Calculated properties

According to r²SCAN, Ga2 Mn1 Ni3(11-20) [P-3m1] (8.1 Å thin film) has a work function of 4.76 eV.